Calculated properties

When ZrAu₂ (I4/mmm) is calculated with r²SCAN0, the Zr spin moment is 0.31 μ_B.